Computed values

* HfTiS2Se2 (space group P-3m1), +1% biaxial strain in the (0001) plane, other dimensions held: r2SCAN+D3(BJ) (remark: doubtful: the gap is so narrow that the bands may be crossed or inverted) calculated band gap 0.04 eV
* C6H6Br2N2O (space group P-1, no. 2): HSE06+D3 calculated band gap 3.97 eV
* WAu5 (space group P-62m), +2.4% biaxial strain in the (0001) plane: HSE calculated band gap 0.00 eV
* Zn2STe (space group I-42d): HSE calculated band gap 2.42 eV; vs measured: ZnS0.5Te0.5 (alloy): band gap = 2.36 eV
* C38H52N2O2 (space group P-1): r2SCAN+D3(BJ) calculated band gap 2.09 eV
* HfPdSi (space group Pnma), -1.5% biaxial strain in the (001) plane: HSE03 calculated band gap 0.00 eV
* Cr2P (space group Fm-3m, no. 225): HSE calculated band gap 0.00 eV
* Cs3RhH6 (space group Fm-3m, no. 225): GGA-PBEsol calculated band gap 2.72 eV
* Rh7Au (space group Fm-3m): HSE12s calculated band gap 0.00 eV
* C14H12O8S4 (space group P-1, no. 2), +2% (001) biaxial strain: TPSSh calculated band gap 1.70 eV
* ordered WReS2.5Te1.5 (space group P3m1, no. 156): r2SCAN+rVV10 calculated band gap 0.00 eV
* Sr2HfPtO6 (space group Fm-3m, no. 225), at 5 GPa: r²SCAN calculated band gap 2.38 eV